First-principles data

crystal & space group & case & theory & volume [Å3/atom] \\
\hline
AsCo$_{2}$Sc & #225 & - & r2SCAN & 13.1 \\
ZrSi3S8 & P21 & - & r2SCAN+rVV10 & 23.4 \\
GeO$_{6}$Si$_{2}$ & #15 & - & r2SCAN & 10.9 \\
Pd15ZnBi4 & P4/mmm & - & r2SCAN & 16.7 \\
GeO$_{3}$Tl$_{2}$ & #4 & non-spin-polarized & HSE06 & 19.6 \\
As$_{2}$Mo$_{2}$Ni$_{6}$O$_{17}$ & #155 & - & r2SCAN+U+rVV10 & 11.1 \\
SiTeTh & #139 & - & r2SCAN+rVV10 & 26.6 \\
LiP$_{3}$ & #151 & - & r2SCAN+rVV10 & 19.7 \\